Simulation summary

Crystal	Symmetry	Method	Density of states within about 0.4 eV of the Fermi energy [states/eV per atom]
Sb2Sr	P2_1/m, #11	DFT-PBEsol	0.295